Computed values

Q: What does r2SCAN+rVV10 give for a free-standing (010) slab of monoclinic (P21/c) Hf0.5Zr0.5O2 with 6 cation layers (alternating Hf and Zr planes, 2 O per surface per 27 Å² cell replaced by 2 F each) (remark: not checked against measurements)?
A: The mean bond length of F bound to 1 cation (at the face with the higher vacuum level) is 1.89 Å, the mean Bader charge of F bound to 1 cation (at the face with the higher vacuum level) is -0.65 e, the average bond length of 2-fold coordinated F at the surface with the higher vacuum level is 2.10 Å, the mean Bader charge on F atoms coordinated to 2 cations on the higher-vacuum-level face is -0.73 e, the average bond length of 3-fold coordinated O at the surface with the higher vacuum level is 2.09 Å and the mean Bader charge on O atoms coordinated to 3 cations on the higher-vacuum-level face is -1.30 e.